Computed values

Crystal & Symmetry & Case & Theory & Remark & Result \\
\hline
spinel tin nitride & - & face: (1 0 0) & a search for surface states (r²SCAN) & may differ on a face or cut of like energy & computed gap at the face 0.00 eV \\
Pt$_5$Mn & C2/m & - & DFT-r2SCAN & - & shear modulus 76 GPa; Young's modulus 206 GPa \\
Al$_2$FeLi$_3$O$_6$ & C2/m & - & DFT-r2SCAN & - & largest atomic moment 3.91 μB; magnetisation 0.00 T; lead of parallel spins over the best other order -2 meV per magnetic atom \\
In$_2$ZnGeN$_4$ & I-42m & - & the study of doping limits (r²SCAN+rVV10, against HSE06's band edges) & - & n-type doping limit below the conduction-band bottom -1.30 eV; p-type doping limit above the valence-band top 1.37 eV \\
ZnCuAgGeS$_4$ & I-4 & - & DFT-HSE06 & - & volume 20.3 Å³/atom \\
CuRb$_4$Si$_2$O$_7$ & P-1 & - & DFT-r2SCAN & - & bulk modulus 37 GPa \\
SrGa2As2 & P2/m & - & DFT-HSE06 & - & computed least direct gap 0.83 eV; computed band gap with spin-orbit coupling 0.82 eV \\
BaLa2Sc2O7 & I4/mmm & - & DFT-r2SCAN & - & density 5.88 g/cm³; energy above competing phases 19 meV/atom; cohesive energy 6.82 eV/atom \\